Calculated properties

tetragonal CrRu5Al4 (P4/mmm, no. 123)
functional: r²SCAN
mean Bader effective charge QB of Cr: 0.88 e
mean Bader effective charge QB of Ru: -1.83 e
mean Bader effective charge QB of Al: 2.06 e